First-principles data

[PBE+U] Li5VP2O9 in I4/mcm, +1% biaxial strain in the (100) plane: largest spin moment on one atom = 1.888 μB
[GGA-PBEsol] wurtzite AlSb (remark: doubtful): static permittivity = 13.0; vs experiment: AlSb (F-43m): static permittivity = 11 (300 K)
[HSEsol] Ti₂LaKO₆ in Amm2, No. 38, at 2 GPa: theoretical smallest direct gap = 3.655 eV
[GGA-PBEsol] Sn3Bi2 in Pn-3m: lattice constant a = 7.203 Å, density = 6.880 g/cm³, mean distance to the nearest neighbour = 3.119 Å
[LAK] SnGeSi₂O₈ in Immm, No. 71, -1% uniaxial strain along [100]: mean electron mass = 0.34 m_e
[LDA] InAlO3 in R3: volume = 10.6 Å³/atom
[RPBE] SnGeSi₂P₄ in I4̄, No. 82: theoretical band gap = 0.00 eV
[HSE06@PBE] AlGaPSb in Pm: theoretical band gap = 0.95 eV
[GGA-PBE] NaLaTi2O6 in Cmmm: density = 4.948 g/cm³, mean distance to the nearest neighbour = 2.086 Å, lattice constant a = 7.771 Å, lattice constant b = 7.774 Å, lattice constant c = 3.929 Å, mean distance from the Ti site to its 6 nearest neighbours = 1.962 Å
[SevenNet-0+D3(BJ) (machine-learned potential)] HfZrSr₂O₆ in Amm2, No. 38 (remark: without LO-TO splitting): top optical phonon = 785 cm-1
[r²SCAN] NaLaZr2O6 in Cmmm: volume = 13.6 Å³/atom
[PBE+U] CoHf2O5 in Cmcm: largest spin moment on one atom = 2.730 μB